According to DFT-PBE, the (010) surface of HfSiO4 (Cmmm) (6.6 Å film) has an E_vac − E_CBM of 5.2 eV.
At the DFT-PBEsol level, the (0001) surface of hexagonal LaCl3 (P63/m) (6.5 Å film) shows an E_vac − E_CBM of 3.0 eV.